DFT results

When ordered CaS₀.₅Se₀.₅ in R-3m (-1.5% uniaxial strain parallel to [0001]) is calculated with MS-PBEl, the theoretical E_g^dir is 3.523 eV.